tetragonal germanium(IV) oxide was studied in PBEsol, where its orientationally averaged effective hole mass (harmonic average) equals 1.278 m₀.